First-principles data

According to ωB97X-D3(BJ), the gas-phase reaction Al(CH3CH(CH3)O)(CH3)2 + Si(OH)3(Si(OH)3) → Al(CH3CH(CH3)O)(Si(OH)3)(CH3) + Si(OH)3(CH3) (second reactant: a molecular model of an oxygen vacancy, which is an Si-Si bond; surface modeled: silica) (remark: another of the model's groups binds in the highest saddle, which may lie too low) has a singlet TS entropy with respect to the isolated reactants (step 2 of 2, 298 K, 1 bar) of -235.3 J/(mol K) and a ZPE correction to the TS enthalpy relative to the isolated reactants (singlet surface, step 2 of 2) of 10.1 kJ mol⁻¹.
According to HSE06-D3(BJ)//r2SCAN+rVV10, the etch step (*Ge)2(*GeH)Ge• + CF4(g) → (*Ge)2(*GeH)GeF + CF3(g) (the dangling bond taking F from CF4) on (2×1) Ge(100) with one hydrogen atom chemisorbed on each atom of the surface dimers (1.28 nm² slab model) (remark: this method missed its lab check on barriers; semilocal DFT tends to lower or remove radicals' barriers) has an intrinsic activation barrier (referenced to the adsorbed reactants) of 1.78 eV, an ETS (relative to separated reactants) of 1.62 eV, a ΔE‡_rev (adsorbed products → TS) of 0.98 eV and a largest forward energy span between any two states of the reaction profile, including desorption of 1.78 eV.
At the RPBE//r2SCAN+rVV10 level, the reaction Ba* + 2 F* + 2 pyridine(g) → Ba vacancy + BaF2(py)2(g) (py = pyridine) at a top Ba atom (originally bonded to 7 F) on BaF2(111) facet (A = 1.48 nm² per surface cell) (remark: not checked against measurements) shows a net reaction energy per atom removed of 3.59 eV.
At the r2SCAN+rVV10 level, the band of the Mo-O stretch of OH bonded to Mo (mixed with the torsion of OH bonded to Mo; 2 modes per cell) at the reacting site after the step O-MoOCl3* + H2O → O-MoOCl2(OH)* + HCl (earlier: MoOCl4 binds at O-H and loses Cl as HCl) on hydroxylated α-cristobalite SiO2(101) (single silanols, 4.9 OH/nm²) (A_cell = 1.6 nm²) (remark: not checked against measurements; the product may have lower forms; less sure, as it couples to atoms that were held) shows an IR intensity per cell with the field normal to the surface of 11 km/mol.
At the LAK on r2SCAN geometries level, a Ga atom (bonded to 4 O; 3.53 Å from the defect) at an O vacancy (charge 0; the missing O was bonded to 2 Ga and 1 Zn; nearest metals Ga at 1.5 Å, Ga at 1.6 Å, Zn at 2.7 Å, Ga at 3.0 Å and Ga at 3.5 Å) in amorphous InGaZnO_x (In/Ga/Zn molar ratio 1/4/1) (remark: such values missed their lab check; a learned potential made the glass) shows a C_Q(⁷¹Ga) of 17.4 MHz.
According to r2SCAN + T-matrix and Boltzmann transport, Pb_In in indium arsenide (InAs) ([defect] = 1×10²⁰ cm⁻³, q = +1, ignoring scattering from mobile carriers) (remark: this method missed its lab check on dopants that give free carriers; the defect's scattering is probably a little low; the host's gap nearly or wholly closes in this functional) has a lattice contribution to the thermal conductivity at 200 K of 24.4 W m-1 K-1, a lattice contribution to the thermal conductivity at 400 K of 12.7 W m-1 K-1 and a lattice contribution to the thermal conductivity at 600 K of 8.25 W m-1 K-1.
At the r²SCAN level, an O atom (bonded to 4 In at 2.01 to 2.55 Å) in amorphous InGaZnO_x (In/Ga/Zn molar ratio 4/1/1) (pristine structure from quench run 7) (remark: such values missed their lab check; a learned potential made the glass) shows a ¹⁷O C_Q of 3.73 MHz and a quadrupole asymmetry parameter η of 0.20.
According to rev-vdW-DF2, SiI2 adsorbed on Si-terminated Mo3Si(110) precovered with 11.8 Si per nm² (1.35 nm² cell) (remark: this method missed its lab check on clean surfaces; the surface itself rearranges; an adsorbed state may be short-lived) has an adsorption energy E_ads (negative = bound) of -2.32 eV and a shift in adsorption energy vs. the clean surface (positive if weaker) of 0.64 eV.